Calculated properties

In2Ga2AlP5 in Cm, (010) surface, 4.0 Å film by PET-OMat-S (machine-learned potential) → E_surf 0.54 J/m^2
(110)-oriented WGeSi surface in I4mm, #107, d_slab = 11.6 Å by optB88-vdW → E_surf 2.05 J/m^2
(112̄0)-oriented In₃Ga₂P₂As₃ surface in R3m, #160, d_slab = 4.1 Å by r2SCAN → E_surf 0.50 J/m^2
(010)-oriented CoNiGeSi surface in Pmn2₁, #31, d_slab = 10.5 Å by optB86b-vdW (remark: doubtful: it includes the strain energy of another functional's geometry) → E_surf 2.33 J/m^2
ZnWO4 in P2/c, (001) surface, 7.5 Å film by PBE → E_surf 0.95 J/m^2
In2GaAs3 in I-4m2, (100) surface, 8.4 Å film by PBEsol → E_surf 0.57 J/m^2
titanium niobium carbide TiNbC₂ in R3̄m, #166, (112̄0)-oriented surface, d_slab = 6.2 Å by PET-OMAD-S (machine-learned potential) → E_surf 3.63 J/m^2
Au₃Mg₂ intermetallic in P3̄m1, #164, (0001)-oriented surface, d_slab = 5.6 Å by CHGNet 0.3.0 (machine-learned potential) → E_surf 0.16 J/m^2